GeSi4C5 [I-4], on the lattice of SnSi4C5 by PBEsol => calculated energy band gap 1.40 eV